DFT results

AgCoF4 (space group Cmmm), (010) surface, 14.5 Å film / MACE-MPA-0 (machine-learned potential) (remark: not the ground state) / surface energy 0.08 J/m2
PbSnPo$_2$(10$\bar{1}$0) slab (space group #166), 8.0 Å film / HSE06 / surface energy 0.25 J/m2
Ag$_3$AsO$_4$ (silver arsenate) (space group #218), sodium at the arsenic position (NaAs), 1 in 4 / r²SCAN / density of states within about 0.4 eV of the Fermi level 0.415 states/eV per atom
La$_3$IrAu(110) slab (space group #63), 11.9 Å film / HSE06 / work function 2.79 eV
In2AlGa3P4As2 (space group C2) / PET-OMAD-S (machine-learned potential) / longitudinal speed of sound in a polycrystal 5.061 km/s / transverse speed of sound in a polycrystal 2.760 km/s / elastic Debye temperature 323.8 K
PdNi$_4$S$_8$(001) slab (space group #216), 4.7 Å film / HSE06 / ionization energy 5.89 eV
SrNiCu$_2$(11$\bar{2}$0) slab (space group #160), 8.2 Å film / r²SCAN / mean distance to the nearest neighbour 2.477 Å / distance between the film's outermost nuclei 6.626 Å / shortest distance between two atoms 2.323 Å
ScGeTe (space group P4/nmm), (100) surface, 13.4 Å film / PET-OMat-S (machine-learned potential) / surface energy 0.85 J/m2
LaY$_3$S$_6$(010) slab (space group #11), 6.0 Å film / r²SCAN / electron affinity 3.62 eV
Au$_5$Cu(10$\bar{1}$0) slab (space group #189), 4.2 Å film / HSEsol / calculated band gap 0.00 eV
VMoPt4Si6 (space group Pm), neutral N interstitial, 24-atom cell / PBEsol / density of states within about 0.4 eV of the Fermi level 0.255 states/eV per atom / spin polarisation near the Fermi level 1.10 % / net spin moment of the cell 0.139 μB / largest spin moment on one atom 0.084 μB
MgTi$_4$Rh$_5$(110) slab (space group #123), 4.4 Å film / r²SCAN / surface energy 1.75 J/m2